Crystal	Space group	Case	measured	Method	Remark	Result
C2F6Se	P2_1/m	external pressure of 3 GPa	-	GLLB-SC	-	mean electron effective mass 2.84 m_e
S6Se2TiZr3	R-3m	-	-	r2SCAN meta-GGA	-	elastic constant C33 101.7 GPa; elastic constant C44 30.13 GPa; Poisson's ratio (Hill average) 0.234; longitudinal speed of sound in a polycrystal 4.646 km/s; transverse speed of sound in a polycrystal 2.739 km/s; elastic Debye temperature 315.3 K
C2Sn2TiZr3	P3m1	-	-	HSE06 hybrid DFT	-	volume 17.1 Å³/atom
Cu3Pt2	I4/mmm	-	-	mBEEF	-	formation energy -0.14 eV/atom
Nb3Pt5	P4/mmm	-	-	r²SCAN+rVV10	-	volume 15.8 Å³/atom
Fe5Sn	P4/mmm	-	-	r2SCAN meta-GGA	-	elastic constant C13 93.39 GPa; elastic constant C33 198.5 GPa; elastic constant C44 66.55 GPa; largest spin moment on one atom 2.946 μB; Poisson's ratio (Hill average) 0.329
CdMg2Te4Zn	I-42m	under biaxial strain of +1% in the (001) plane	-	DFT (PBEsol)	-	calculated smallest direct gap 1.505 eV
CoNi5	C2/m	-	-	MEAM (force field)	without LO-TO splitting	highest zone-center phonon frequency 315 cm-1
Ba6Bi3Se2	I4/mmm	-	-	DFT (PBEsol)	-	lowest optical phonon at the zone centre (negative if imaginary) -30.95 cm⁻¹
AgEu	Pnma	-	-	N12	-	net magnetic moment 3.56 μB/atom
Ba2Fe2O5	P4/mmm	-	-	PET-OMat-S (machine-learned potential)	not the ground state	shear modulus (Hill average) 52.21 GPa; Young's modulus (Hill average) 135.4 GPa; elastic constant C11 166.5 GPa; elastic constant C12 127.5 GPa; elastic constant C13 61.77 GPa; elastic constant C33 173.6 GPa
Ta3PbC	Cmcm	-	-	r²SCAN+rVV10+SOC	-	density of states within about 0.2 eV of the Fermi level 0.491 states/eV per atom
NbPt2Se3Te3	Cm	external pressure of 4 GPa	-	HSE12s+SOC	-	calculated band gap 0.00 eV
GeTiV	I4/mmm	-	-	AM05	-	density of states within about 0.2 eV of the Fermi level 0.586 states/eV per atom
In2LiZn	R-3m	-	-	DFT (PBEsol)	-	density of states within about 0.2 eV of the Fermi level 0.372 states/eV per atom; shear modulus (Hill average) 12.08 GPa; Young's modulus (Hill average) 33.06 GPa; elastic constant C11 56.36 GPa; elastic constant C12 45.72 GPa; elastic constant C13 19.92 GPa
InO4W	P-3m1	-3% (10-10) biaxial strain, out-of-plane dimension fixed	-	r²SCAN+rVV10	-	calculated smallest direct gap 3.897 eV
Cd2MgTe7Zn4	R3m	external pressure of 4 GPa	-	HSE06 hybrid DFT	-	calculated smallest direct gap 2.037 eV
C8H32B6CrO2	P21/c	at 6 GPa	-	DD-PBE0	not the ground state; doubtful: the run may have ended in a false, metastable or unconverged electronic or spin state	largest spin moment on one atom 1.964 μB
HgTi2Zr2	Cmmm	-	-	optB88-vdW	doubtful: it includes the strain energy of another functional's geometry	formation energy -0.12 eV/atom
Y3Pd2Zn4	C2/m	-	-	PET-OMAD-S (machine-learned potential)	without LO-TO splitting	highest zone-center phonon frequency 214 cm-1
AuCuBr6	R-3	-3% biaxial strain in the (0001) plane	-	r2SCAN meta-GGA	-	strain normal to the (0001) plane 2.720 %
XeF2	I4/mmm	at 8 GPa	-	HSE06+D3	-	lowest optical phonon at the zone centre (negative if imaginary) 193.9 cm⁻¹
BrI3Pb2	P-3m1	-	-	r²SCAN-L	-	volume 36.5 Å³/atom
GaLi2Se4Tl	I-42m	shear strain of +1.5% between the [001] and [110] directions	-	HSE06 hybrid DFT	-	calculated band gap 1.58 eV
AuH6LiRb2	I4/mmm	under uniaxial strain of +0.5% in the [100] direction	-	HSE06 hybrid DFT	-	lattice constant c 10.01 Å; density 3.822 g/cm³; mean distance to the nearest neighbour 1.941 Å; shortest distance from H to its first shell of neighbours 1.634 Å; longest distance from H to its first shell of neighbours 1.775 Å
rock-salt HgO	Fm-3m	-	HgO (montroydite, Pnma): band gap 1.9 eV	HSE06 hybrid DFT	-	calculated band gap 0.00 eV
Ge2Mn2Tm	I4/mmm	under biaxial strain of +3% in the (110) plane	-	HSE03	-	calculated band gap 0.00 eV
BaO3Si	R-3m	+1.5% (0001) biaxial strain, out-of-plane dimension fixed	-	DFT (PBEsol)	-	hole mass (harmonic mean over directions) 1.779 m_e; mean in-plane stress, positive in tension 5.090 GPa
Fe4As5O13	P-1	-	-	vdW-DF2	not the ground state	largest spin moment on one atom 3.952 μB
GaInNb6	Pm-3	under uniaxial strain of -1.2% in the [111] direction	-	r2SCAN meta-GGA	-	uniaxial stress, positive in tension -1.306 GPa
GePdTi	Pnma	-	-	OFR2	-	density of states within about 0.4 eV of the Fermi level 0.457 states/eV per atom
Y2Cu4As5	I4/mmm	-	-	HSE06 hybrid DFT	-	volume 17.8 Å³/atom